Relaxed structures from a DFT study of interstitial Ge near the interface of HfO2/SiO2 on Si0.75Ge0.25(001) strained to Si

They can include metastable forms and reference structures, such as a clean host or a free molecule. Learned potentials proposed many of the starting structures, and made any amorphous part.

A periodic cell (Ge23H4Hf33O130Si100, charge -2), relaxed in r2SCAN:
290
Lattice="10.8885 0 0 0 10.8885 0 1.0626 -0.3853 38.1647" pbc="T T T"
O 8.328 8.09 0.127
Si 4.019 3.812 0.211
Ge 0.699 4.908 0.235
Si 9.477 9.244 0.23
Si 1.648 1.697 0.291
Si 2.144 7.275 0.264
Si 4.187 9.491 0.349
Si 7.203 6.953 0.417
Si 9.063 3.471 0.517
Si 7.432 1.728 0.559
Si 2.923 5.451 1.496
Si 0.305 8.133 1.472
Ge 2.815 0.034 1.606
Ge 0.092 2.663 1.721
Si 5.642 2.773 1.652
Ge 8.306 5.345 1.726
Ge 5.579 8.122 1.67
Si 8.469 10.869 1.676
Si 9.848 6.753 2.903
Si 4.279 1.36 2.988
Ge 1.544 4.168 3.028
Si 1.491 9.515 3.01
Ge 7.003 9.537 3.034
Si 4.25 6.712 3.07
Si 9.729 1.268 3.192
Si 6.895 4.087 3.161
Si 5.595 0.009 4.396
Ge 2.93 2.696 4.425
Si 8.323 2.706 4.446
Si 0.179 5.481 4.437
Ge 8.422 8.09 4.367
Si 2.89 8.16 4.367
Si 5.609 5.461 4.527
Si 0.238 10.836 4.503
Si 1.563 1.344 5.849
Si 6.961 1.342 5.767
Si 4.255 4.088 5.822
Si 9.718 4.084 5.797
Si 1.549 6.819 5.762
Si 7.018 6.797 5.838
Si 4.256 9.511 5.774
Si 9.724 9.492 5.791
Si 2.945 0.01 7.183
Ge 8.343 -0.021 7.151
Ge 5.602 2.693 7.164
Si 11.079 2.727 7.183
Ge 2.89 5.463 7.179
Si 8.39 5.45 7.186
Ge 11.061 8.123 7.177
Si 5.64 8.171 7.172
Si 9.725 1.349 8.541
Si 4.277 1.344 8.601
Si 1.528 4.091 8.573
Ge 6.99 4.092 8.563
Si 4.308 6.797 8.558
Si 9.713 6.775 8.608
Ge 1.557 9.535 8.565
Si 6.99 9.512 8.574
Si 5.678 0.007 9.947
Si 11.028 -0.019 9.922
Si 2.94 2.772 9.914
Ge 8.355 2.676 9.971
Si 5.619 5.447 9.955
Si 11.085 5.437 9.969
Ge 2.954 8.145 9.975
Si 8.352 8.164 9.952
Si 1.545 1.373 11.146
Si 9.7 4.093 11.303
Si 6.975 6.808 11.296
Si 4.365 9.537 11.301
Si 6.994 1.318 11.412
Si 4.301 4.093 11.37
Si 1.555 6.782 11.352
Si 9.689 9.523 11.364
Ge 2.951 0.084 12.523
Ge 11.053 2.637 12.561
Si 2.975 5.511 12.726
Ge 8.329 5.457 12.702
Si 11.09 8.164 12.696
Si 8.333 -0.047 12.814
Si 5.653 2.71 12.772
Ge 5.674 8.167 12.762
Ge 1.561 4.046 13.904
Si 1.637 9.577 13.899
Si 4.285 1.309 14.09
Si 9.765 1.298 14.085
Si 9.741 6.827 14.089
Si 6.977 4.083 14.17
Si 4.234 6.891 14.209
Ge 7.03 9.496 14.365
Si 2.641 2.48 15.244
Si 10.915 5.191 15.241
Si 0.544 0.162 15.321
Si 8.708 2.956 15.326
Si 3.256 8.751 15.369
Si 5.052 10.394 15.412
Si 5.841 5.741 15.458
Si 8.251 7.809 15.635
O 1.571 1.357 15.777
O 9.813 4.085 15.826
O 7.072 6.717 15.924
H 0.793 5.802 16.349
O 3.077 3.283 16.593
O 8.167 2.189 16.672
O 11.186 10.236 16.738
H 5.286 -0.063 16.823
O 5.113 5.389 16.882
O 2.479 8.639 16.852
O 8.905 8.058 17.134
Si 1.277 9.35 17.7
Si 2.604 3.359 18.133
O 6.484 3.55 18.087
Si 7.864 2.706 18.169
O 10.038 5.889 18.176
O 1.077 3.951 18.253
Si 5.314 4.646 18.289
Si 9.791 7.481 18.368
O 11.224 8.231 18.401
O 9.236 3.443 18.674
O 2.701 1.881 18.758
O 3.83 4.204 18.812
Si 10.511 4.47 18.819
O 1.956 10.247 18.869
O 7.452 1.481 19.117
O 5.938 5.584 19.459
Si 2.077 0.745 19.704
O 9.005 7.722 19.798
O 0.579 1.282 20.064
O 6.68 10.055 20.136
Si 7.545 0.53 20.404
O 10.735 4.723 20.391
O 9.144 0.249 20.581
Si 6.39 5.188 20.967
O 2.937 0.567 21.055
Si 10.392 1.032 21.217
O 7.835 4.529 21.232
Si 9.203 7.985 21.388
Hf 6.002 8.794 21.473
O 5.289 4.155 21.599
O 6.392 6.658 21.675
O 10.376 8.947 21.739
O 7.099 1.198 21.797
O 3.255 5.751 21.833
Hf 9.719 4.46 21.995
O 4.144 8.225 22.01
O 10.028 2.415 22.058
O 9.329 6.577 22.244
O 7.866 8.568 22.216
O 2.855 3.14 22.33
O 1.549 7.689 22.312
Si 3.895 4.36 22.36
O 11.03 0.275 22.502
Si 3.017 7.186 22.526
O 5.411 10.266 22.727
Hf 3.16 1.039 22.971
O 11.292 4.813 23.306
Hf 0.695 9.234 23.283
O 2.585 9.949 23.442
Hf 7.586 6.644 23.497
Hf 6.601 0.848 23.689
O 4.94 1.968 23.714
O 1.579 1.814 23.892
O 3.848 4.592 24.019
O 6.467 5.016 23.975
Hf 10.433 1.54 24.124
O 8.858 4.872 24.113
O 8.411 1.994 24.157
O 3.354 7.213 24.199
O 5.882 7.627 24.187
Hf 1.847 3.823 24.338
Hf 4.438 9.209 24.288
O 11.463 7.833 24.817
Hf 10.434 6.036 24.892
O 8.737 7.469 24.94
O 10.636 10.6 24.893
Hf 5.039 5.937 25.141
O 6.209 10.156 25.053
O 3.712 0.352 25.183
Hf 7.493 3.611 25.166
O 10.993 3.084 25.416
O 1.383 5.49 25.623
O 6.582 1.684 25.696
Hf 4.526 2.217 25.837
O 2.699 3.027 26.076
O 5.586 4.031 26.096
Hf 2.154 7.33 26.174
O 3.714 8.781 26.188
O 6.702 6.293 26.467
O 3.76 6.04 26.665
O 8.589 9.795 26.677
O 9.797 6.015 26.767
Hf 6.782 -0.22 26.917
Hf 8.297 7.617 26.933
Hf 10.509 10.43 26.949
O 1.445 0.79 27
O 1.274 9.133 27.02
Hf 3.02 10.497 27.045
O 7.998 3.778 27.053
O 9.918 1.468 27.183
Hf 0.936 2.728 27.319
O 4.712 0.907 27.488
O 6.505 8.815 27.699
Hf 6.51 4.938 28.038
O 1.947 6.925 28.23
O 9.971 7.974 28.168
O 7.272 1.158 28.342
O 10.384 3.936 28.356
Hf 8.875 2.514 28.527
O 2.229 3.818 28.48
O 4.892 3.729 28.63
Hf 3.389 5.484 28.655
O 8.02 6.199 28.697
Hf 9.951 5.874 28.904
O 5.231 6.417 28.996
O 2.749 9.759 29.015
O 10.612 10.355 29.028
Hf 0.83 8.531 29.133
Hf 5.596 1.916 29.329
O 0.913 1.89 29.49
O 7.297 3.494 29.546
Hf 5.778 8.349 29.523
O 5.42 10.513 29.788
O 3.725 1.538 30.015
O 11.06 6.954 30.263
O 9.272 1.901 30.422
Hf 2.347 2.989 30.354
O 2.902 5.131 30.536
O 7.391 8.235 30.51
Hf 3.616 10.403 30.647
Hf 10.892 0.51 30.737
O 9.531 4.683 30.894
O 4.394 8.497 30.995
O 0.891 9.38 31.042
O 5.843 2.531 31.374
Hf 7.921 3.257 31.546
O 1.941 0.89 31.723
O 1.045 3.706 31.806
Si 10.564 4.517 32.118
Si 7.71 8.419 32.082
O 3.494 3.397 32.219
O 7.062 4.945 32.212
O 9.165 7.847 32.35
Hf 11.159 7.887 32.305
O 9.872 0.115 32.426
O 2.385 7.226 32.371
O 7.46 9.963 32.463
Hf 2.504 5.202 32.614
Si 4.83 2.619 32.657
O 7.79 1.712 32.765
O 11.226 5.828 32.779
O 3.198 9.863 32.794
O 6.489 7.605 32.882
O 4.259 1.125 32.992
Hf 4.058 7.978 33.048
Si 8.4 0.261 33.079
Si 2.74 0.499 33.116
O 4.716 5.965 33.077
O 9.743 3.595 33.21
Si 6.366 5.952 33.233
O 5.435 3.324 33.993
O 11.168 8.741 34.09
O 1.91 0.804 34.423
O 2.46 5.266 34.568
O 7.181 5.855 34.639
O 8.259 0.069 34.697
Si 9.963 3.429 34.884
O 3.391 7.725 34.887
O 11.491 2.873 35.201
O 3.472 2.549 35.438
O 8.753 2.506 35.386
O 9.627 4.916 35.408
O 9.248 7.467 35.385
Si 5.1 2.787 35.526
Si 2.461 6.553 35.548
Si 10.735 8.154 35.53
O 6.175 1.549 35.627
Si 1.949 1.956 35.592
Si 8.477 6.06 35.618
Si 7.786 1.234 35.723
O 11.826 7.004 35.857
O 5.433 3.779 36.769
O 10.781 9.208 36.786
O 1.903 1.166 37.001
O 3 6.074 36.993
O 7.854 5.977 37.107
O 8.096 0.771 37.222
H 10.414 3.361 37.264
H 5.999 9.794 37.43
O 4.177 8.076 37.82
O 4.106 2.114 38.155

A periodic cell (Ge23H4Hf33O130Si100, charge -1, net moment 1 μB), relaxed in r2SCAN:
290
Lattice="10.8885 0 0 0 10.8885 0 1.0626 -0.3853 38.1647" pbc="T T T"
O 8.325 8.091 0.13
Si 4.019 3.805 0.213
Ge 0.708 4.889 0.162
Si 9.476 9.243 0.229
Si 1.647 1.69 0.288
Si 2.117 7.245 0.28
Si 4.17 9.472 0.345
Si 7.203 6.951 0.416
Si 9.058 3.469 0.518
Si 7.431 1.723 0.554
Si 2.942 5.449 1.519
Si 0.294 8.132 1.479
Ge 2.814 0.029 1.602
Si 8.474 -0.017 1.675
Ge 0.091 2.661 1.715
Si 5.641 2.767 1.651
Ge 8.303 5.344 1.727
Ge 5.579 8.121 1.666
Si 9.84 6.752 2.909
Si 4.276 1.356 2.982
Ge 1.54 4.164 3.016
Si 1.49 9.513 3.009
Ge 7.005 9.539 3.027
Si 4.261 6.715 3.075
Si 9.734 1.268 3.189
Si 6.897 4.082 3.159
Si 5.596 0.007 4.393
Ge 2.921 2.699 4.41
Si 8.324 2.703 4.442
Si 0.182 5.476 4.432
Ge 8.419 8.095 4.364
Si 2.891 8.16 4.364
Si 5.614 5.457 4.525
Si 0.24 10.836 4.502
Si 1.563 1.348 5.844
Si 6.96 1.343 5.763
Si 4.247 4.087 5.812
Si 9.715 4.083 5.792
Si 1.549 6.821 5.757
Si 7.018 6.802 5.835
Si 4.256 9.513 5.772
Si 9.722 9.495 5.788
Ge 8.34 -0.019 7.148
Si 2.945 0.01 7.181
Ge 5.598 2.692 7.159
Si 11.077 2.726 7.182
Ge 2.887 5.462 7.177
Si 8.386 5.45 7.184
Ge 11.058 8.124 7.175
Si 5.639 8.172 7.173
Si 9.718 1.352 8.538
Si 4.273 1.347 8.597
Si 1.525 4.093 8.569
Ge 6.984 4.095 8.556
Si 4.3 6.8 8.556
Si 9.706 6.78 8.606
Ge 1.552 9.539 8.559
Si 6.987 9.516 8.571
Si 5.673 0.01 9.946
Si 11.022 -0.017 9.92
Si 2.933 2.774 9.911
Ge 8.344 2.68 9.965
Si 5.615 5.448 9.953
Si 11.08 5.437 9.965
Ge 2.947 8.151 9.971
Si 8.345 8.167 9.951
Si 1.537 1.378 11.143
Si 9.688 4.097 11.297
Si 1.547 6.79 11.347
Si 6.968 6.812 11.295
Si 4.355 9.544 11.3
Si 6.986 1.325 11.41
Si 4.292 4.097 11.368
Si 9.68 9.527 11.363
Ge 2.942 0.09 12.522
Ge 11.044 2.644 12.558
Si 2.963 5.516 12.721
Ge 8.319 5.46 12.703
Si 11.081 8.168 12.697
Si 8.323 -0.04 12.812
Si 5.645 2.716 12.774
Ge 5.667 8.174 12.759
Ge 1.549 4.055 13.903
Si 1.629 9.582 13.896
Si 4.273 1.315 14.089
Si 9.755 1.305 14.081
Si 9.727 6.834 14.09
Si 6.969 4.089 14.172
Si 4.223 6.896 14.201
Ge 7.019 9.507 14.361
Si 2.629 2.486 15.245
Si 10.904 5.198 15.243
Si 0.534 0.168 15.319
Si 8.699 2.96 15.329
Si 3.246 8.755 15.368
Si 5.04 10.401 15.414
Si 5.829 5.748 15.458
Si 8.238 7.819 15.634
O 1.558 1.364 15.775
O 9.803 4.09 15.825
O 7.053 6.733 15.919
H 0.782 5.81 16.351
O 3.068 3.291 16.591
O 8.164 2.19 16.675
O 11.175 10.238 16.732
H 5.274 -0.057 16.825
O 2.466 8.639 16.848
O 5.1 5.399 16.881
O 8.89 8.067 17.134
Si 1.265 9.353 17.695
Si 2.594 3.369 18.13
O 6.475 3.556 18.077
Si 7.856 2.715 18.169
O 1.068 3.962 18.248
O 10.022 5.899 18.177
Si 5.306 4.652 18.286
Si 9.778 7.49 18.367
O 11.212 8.238 18.4
O 9.226 3.454 18.675
O 2.687 1.891 18.757
O 3.823 4.21 18.812
Si 10.502 4.479 18.815
O 1.947 10.253 18.861
O 7.444 1.496 19.126
O 5.935 5.587 19.456
Si 2.06 0.75 19.692
O 8.995 7.737 19.8
O 0.561 1.282 20.056
O 6.665 10.072 20.148
Si 7.528 0.549 20.415
O 10.732 4.731 20.388
O 9.123 0.261 20.61
O 2.919 0.568 21.046
Si 6.385 5.196 20.963
Si 10.386 1.039 21.221
O 7.83 4.54 21.237
Si 9.196 7.996 21.389
Hf 5.998 8.803 21.476
O 5.285 4.163 21.598
O 6.385 6.668 21.672
O 10.366 8.96 21.748
O 7.069 1.22 21.803
O 3.25 5.763 21.822
Hf 9.716 4.47 21.989
O 4.143 8.237 22.035
O 10.028 2.423 22.066
O 9.324 6.587 22.244
O 7.857 8.577 22.221
O 2.851 3.146 22.326
Si 3.888 4.37 22.35
O 1.546 7.7 22.313
O 11.041 0.287 22.501
Si 3.011 7.191 22.528
O 5.388 10.285 22.734
Hf 3.146 1.038 22.951
O 11.292 4.822 23.305
Hf 0.69 9.24 23.287
Hf 7.584 6.645 23.494
O 2.582 9.957 23.452
Hf 6.576 0.859 23.691
O 4.903 1.969 23.738
O 1.588 1.82 23.894
O 3.839 4.608 24.007
O 6.47 5.017 23.971
Hf 10.433 1.546 24.123
O 8.86 4.873 24.113
O 8.407 1.988 24.162
O 3.348 7.215 24.203
O 5.879 7.627 24.194
Hf 1.844 3.835 24.332
Hf 4.437 9.203 24.285
O 11.463 7.835 24.821
Hf 10.431 6.04 24.893
O 8.734 7.464 24.944
O 10.632 10.605 24.891
O 6.221 10.157 25.046
Hf 5.04 5.931 25.138
O 3.716 0.347 25.205
Hf 7.502 3.615 25.167
O 10.999 3.084 25.415
O 1.382 5.489 25.625
O 6.581 1.681 25.7
Hf 4.542 2.209 25.875
O 2.718 3.018 26.055
O 5.588 4.02 26.079
Hf 2.158 7.326 26.171
O 3.716 8.783 26.187
O 6.704 6.28 26.471
O 3.762 6.033 26.661
O 8.601 9.782 26.678
O 9.793 6.008 26.767
Hf 6.816 -0.229 26.911
Hf 8.302 7.598 26.938
Hf 10.52 10.429 26.95
O 1.453 0.785 26.992
O 1.28 9.129 27.023
O 7.999 3.769 27.056
Hf 3.015 10.485 27.058
O 9.922 1.463 27.182
Hf 0.94 2.725 27.32
O 4.694 0.896 27.498
O 6.491 8.825 27.695
Hf 6.516 4.928 28.044
O 1.957 6.921 28.229
O 9.973 7.959 28.176
O 7.271 1.151 28.338
O 10.39 3.929 28.354
Hf 8.881 2.507 28.535
O 2.243 3.804 28.47
O 4.911 3.685 28.598
Hf 3.386 5.48 28.651
O 8.022 6.191 28.7
Hf 9.954 5.865 28.915
O 5.232 6.4 28.996
O 2.76 9.753 29.02
O 10.618 10.347 29.025
Hf 0.831 8.522 29.139
Hf 5.608 1.901 29.359
O 0.918 1.882 29.484
Hf 5.776 8.341 29.527
O 7.305 3.485 29.554
O 5.426 10.511 29.801
O 3.731 1.533 30.026
O 11.072 6.941 30.263
O 9.279 1.892 30.424
Hf 2.349 2.981 30.356
O 2.911 5.115 30.53
O 7.391 8.226 30.505
Hf 10.898 0.5 30.741
Hf 3.62 10.398 30.66
O 9.538 4.68 30.89
O 4.397 8.489 30.997
O 0.892 9.372 31.041
O 5.848 2.525 31.383
Hf 7.931 3.252 31.558
O 1.943 0.881 31.724
O 1.048 3.7 31.804
Si 10.569 4.513 32.118
Si 7.713 8.41 32.08
O 3.496 3.388 32.221
O 7.065 4.937 32.214
O 9.169 7.838 32.342
Hf 11.163 7.88 32.312
O 9.877 0.105 32.425
O 2.392 7.219 32.372
O 7.465 9.954 32.457
Hf 2.511 5.195 32.617
Si 4.83 2.611 32.665
O 7.795 1.702 32.765
O 11.231 5.822 32.781
O 3.197 9.854 32.798
O 6.491 7.597 32.878
O 4.261 1.115 32.99
Si 8.404 0.249 33.08
Si 2.739 0.492 33.121
O 4.718 5.957 33.077
Hf 4.063 7.971 33.055
O 9.742 3.589 33.204
Si 6.368 5.945 33.235
O 5.437 3.317 33.998
O 11.172 8.734 34.092
O 1.908 0.801 34.424
O 2.462 5.255 34.568
O 7.181 5.85 34.64
O 8.258 0.059 34.697
Si 9.962 3.42 34.883
O 3.399 7.711 34.894
O 11.489 2.866 35.201
O 3.474 2.54 35.438
O 8.752 2.496 35.383
O 9.627 4.907 35.404
O 9.253 7.459 35.385
Si 5.101 2.78 35.531
Si 10.739 8.147 35.533
O 6.176 1.541 35.63
Si 1.949 1.951 35.596
Si 8.479 6.053 35.618
Si 2.464 6.541 35.55
Si 7.786 1.224 35.721
O 11.831 6.997 35.859
O 5.433 3.774 36.773
O 10.785 9.202 36.787
O 1.905 1.15 36.999
O 2.998 6.05 36.996
O 7.857 5.97 37.107
O 8.098 0.762 37.22
H 10.42 3.373 37.27
H 5.971 9.763 37.41
O 4.152 8.048 37.845
O 4.108 2.107 38.159

A periodic cell (Ge23H4Hf33O130Si100), relaxed in r2SCAN:
290
Lattice="10.8885 0 0 0 10.8885 0 1.0626 -0.3853 38.1647" pbc="T T T"
O 2.765 2.754 0.112
O 8.227 8.149 0.146
Si 1.526 1.721 0.344
Si 4.05 3.75 0.261
Si 9.463 9.197 0.301
Si 7.15 6.966 0.41
Si 4.006 9.455 0.355
Si 7.442 1.741 0.523
Si 9.025 3.546 0.549
Ge 0.43 5.974 0.671
Ge 2.725 0.059 1.627
Si 3.155 5.478 1.625
Ge 5.514 8.169 1.644
Si 8.462 0.005 1.682
Si 5.616 2.683 1.679
Ge 10.858 2.708 1.775
Ge 8.193 5.389 1.807
Si 10.929 8.084 1.79
Ge 1.401 4.287 2.938
Si 4.163 1.389 3.023
Ge 6.914 9.618 3.015
Si 1.44 9.505 3.056
Si 9.681 1.273 3.223
Si 6.805 4.071 3.186
Si 4.278 6.817 3.163
Si 9.541 6.84 3.186
Si 5.498 0.045 4.423
Ge 2.787 2.799 4.381
Si 2.831 8.184 4.432
Si 8.258 2.706 4.469
Si 10.948 5.519 4.488
Ge 8.171 8.19 4.53
Si 0.158 10.83 4.534
Si 5.552 5.461 4.576
Si 1.479 1.385 5.843
Si 6.88 1.365 5.794
Si 4.14 4.111 5.833
Si 9.635 4.085 5.837
Si 1.462 6.841 5.8
Si 4.192 9.541 5.828
Si 9.627 9.527 5.85
Si 6.877 6.814 5.956
Ge 8.256 0.019 7.202
Si 2.869 0.054 7.201
Ge 5.511 2.718 7.177
Si 10.995 2.732 7.217
Ge 2.801 5.486 7.218
Si 8.313 5.467 7.232
Ge 10.972 8.145 7.216
Si 5.52 8.194 7.268
Si 4.203 1.371 8.626
Si 9.636 1.38 8.587
Si 1.445 4.105 8.6
Ge 6.895 4.116 8.586
Si 4.189 6.821 8.624
Si 9.634 6.797 8.65
Si 6.914 9.538 8.617
Ge 1.472 9.574 8.578
Si 2.862 2.796 9.941
Si 5.601 0.035 9.981
Si 10.944 0.006 9.953
Ge 8.26 2.709 10.001
Si 5.537 5.472 9.991
Si 11.006 5.451 10.002
Ge 2.85 8.189 10.016
Si 8.274 8.187 9.989
Si 1.47 1.396 11.168
Si 9.613 4.116 11.331
Si 6.899 6.831 11.328
Si 4.284 9.565 11.33
Si 6.915 1.347 11.444
Si 4.224 4.113 11.4
Si 1.466 6.813 11.382
Si 9.61 9.547 11.396
Ge 2.876 0.112 12.546
Ge 10.979 2.662 12.579
Si 2.897 5.54 12.74
Ge 8.251 5.481 12.734
Si 11.011 8.192 12.73
Si 8.258 -0.018 12.841
Si 5.58 2.737 12.805
Ge 5.604 8.198 12.786
Ge 1.49 4.072 13.916
Si 1.571 9.602 13.919
Si 4.213 1.327 14.109
Si 9.703 1.318 14.101
Si 9.666 6.852 14.113
Si 6.911 4.104 14.2
Si 4.166 6.909 14.219
Ge 6.962 9.527 14.389
Si 0.484 0.187 15.348
Si 2.579 2.508 15.258
Si 8.651 2.973 15.345
Si 10.852 5.219 15.259
Si 3.194 8.766 15.38
Si 4.982 10.418 15.437
Si 5.774 5.763 15.479
Si 8.186 7.835 15.658
O 1.5 1.395 15.789
O 9.751 4.11 15.829
O 6.993 6.758 15.927
H 0.743 5.833 16.354
O 3.049 3.316 16.586
O 8.131 2.19 16.682
H 5.211 -0.036 16.846
O 11.137 10.254 16.755
O 5.053 5.414 16.899
O 2.416 8.636 16.85
O 8.853 8.071 17.146
Si 1.23 9.359 17.712
Si 2.581 3.375 18.132
O 6.461 3.576 18.067
Si 7.835 2.725 18.178
O 1.052 3.962 18.231
O 10 5.898 18.168
Si 5.287 4.663 18.3
Si 9.749 7.487 18.374
O 11.177 8.243 18.408
O 2.689 1.886 18.729
O 9.216 3.454 18.669
O 3.807 4.21 18.824
Si 10.49 4.481 18.808
O 1.937 10.252 18.862
O 7.415 1.511 19.132
O 5.931 5.602 19.455
Si 2.073 0.753 19.684
O 8.969 7.725 19.804
O 0.584 1.301 20.053
O 6.69 10.062 20.132
Si 7.546 0.542 20.401
O 10.742 4.737 20.374
O 9.147 0.266 20.558
O 2.947 0.567 21.026
Si 6.413 5.198 20.952
Si 10.398 1.038 21.202
O 7.858 4.538 21.205
Si 9.213 7.992 21.386
Hf 6.029 8.797 21.467
O 5.319 4.154 21.579
O 6.423 6.666 21.664
O 10.399 8.946 21.712
O 7.111 1.2 21.802
O 3.282 5.754 21.797
Hf 9.735 4.462 21.979
O 4.176 8.228 22.018
O 10.042 2.418 22.052
O 9.35 6.582 22.238
O 7.886 8.582 22.228
O 2.887 3.135 22.307
Si 3.92 4.363 22.326
O 1.577 7.692 22.288
O 11.039 0.272 22.481
Si 3.041 7.181 22.505
O 5.404 10.285 22.72
Hf 3.19 1.025 22.933
O 11.326 4.811 23.281
Hf 0.718 9.23 23.26
O 2.607 9.949 23.431
Hf 7.617 6.641 23.489
Hf 6.61 0.842 23.685
O 4.943 1.963 23.731
O 1.619 1.8 23.861
O 6.507 5.002 23.941
O 3.872 4.602 23.982
Hf 10.465 1.529 24.104
O 8.895 4.863 24.099
O 8.441 1.977 24.152
O 3.379 7.206 24.18
O 5.911 7.617 24.181
Hf 1.88 3.817 24.299
Hf 4.465 9.19 24.266
O 11.503 7.823 24.797
Hf 10.476 6.027 24.868
O 8.786 7.459 24.924
O 10.673 10.59 24.876
O 6.261 10.137 25.028
Hf 7.542 3.603 25.145
Hf 5.077 5.915 25.105
O 3.758 0.329 25.186
O 11.039 3.071 25.391
O 1.425 5.473 25.6
O 6.621 1.66 25.692
Hf 4.585 2.194 25.864
O 2.757 3.002 26.022
O 5.63 4.007 26.053
Hf 2.192 7.313 26.144
O 3.754 8.765 26.169
O 6.765 6.25 26.433
O 3.805 6.022 26.629
O 9.842 5.991 26.747
O 8.648 9.77 26.664
Hf 6.857 -0.247 26.89
Hf 8.354 7.581 26.91
Hf 10.566 10.413 26.932
O 1.497 0.77 26.968
O 8.05 3.741 27.037
O 1.319 9.109 27.006
Hf 3.057 10.467 27.033
O 9.975 1.45 27.167
Hf 0.983 2.708 27.282
O 4.74 0.87 27.481
O 6.55 8.784 27.65
Hf 6.569 4.901 28.008
O 1.994 6.894 28.21
O 10.02 7.936 28.163
O 7.33 1.132 28.315
O 10.443 3.911 28.34
O 2.298 3.772 28.438
Hf 8.938 2.489 28.519
O 4.969 3.642 28.554
Hf 3.433 5.457 28.597
O 8.066 6.169 28.678
Hf 10.002 5.851 28.893
O 5.289 6.364 28.958
O 2.786 9.74 28.996
O 10.665 10.326 29.014
Hf 0.873 8.502 29.128
Hf 5.676 1.884 29.332
O 0.973 1.85 29.468
O 7.351 3.455 29.54
Hf 5.884 8.291 29.481
O 5.505 10.467 29.749
O 3.805 1.499 30.012
Hf 2.415 2.941 30.315
O 11.113 6.923 30.261
O 9.327 1.862 30.416
O 3 5.071 30.48
O 7.504 8.204 30.475
Hf 3.701 10.368 30.599
Hf 10.954 0.477 30.728
O 9.574 4.654 30.873
O 4.466 8.443 30.901
O 0.933 9.353 31.04
O 5.904 2.509 31.384
Hf 7.981 3.218 31.538
O 2.002 0.868 31.719
O 1.096 3.692 31.739
Si 7.802 8.418 32.048
Si 10.615 4.487 32.086
O 3.543 3.364 32.197
O 7.167 4.908 32.234
O 2.47 7.188 32.283
Hf 11.247 7.86 32.319
O 9.953 0.093 32.442
O 9.256 7.88 32.39
O 7.524 9.963 32.403
Hf 2.539 5.173 32.516
Si 4.879 2.606 32.661
O 3.309 9.834 32.714
O 7.859 1.691 32.784
O 11.276 5.795 32.755
O 6.579 7.594 32.833
Hf 4.174 7.931 32.927
O 4.322 1.116 33.025
Si 8.468 0.231 33.065
Si 2.821 0.452 33.09
O 4.834 5.94 33.054
O 9.821 3.548 33.187
Si 6.478 5.947 33.224
O 5.465 3.313 34.012
O 11.396 8.569 34.171
O 2 0.701 34.427
O 2.536 5.221 34.458
O 7.324 5.899 34.62
O 8.305 -0.001 34.682
Si 10.03 3.352 34.85
O 3.513 7.758 34.764
O 11.559 2.809 35.182
O 8.837 2.422 35.38
O 9.7 4.816 35.425
Si 2.759 6.48 35.432
O 3.52 2.477 35.486
Si 5.149 2.726 35.522
O 9.516 7.335 35.493
O 6.222 1.484 35.586
Si 1.997 1.874 35.562
Si 8.603 6.008 35.631
Si 11.012 8.002 35.631
Si 7.832 1.173 35.69
O 1.291 6.919 36.028
O 3.749 5.924 36.593
O 5.51 3.631 36.832
O 10.98 9.063 36.895
O 1.856 1.195 37.027
O 7.914 5.932 37.102
O 8.101 0.738 37.214
H 5.747 9.684 37.346
H 10.527 3.553 37.361
O 3.883 8.053 38.016
Si 3.446 6.491 38.088
